DFT results

Task: estimate the r²SCAN+rVV10 result for In3AsTeSe2 [No. 8].
Answer: energy of formation -0.5 eV per atom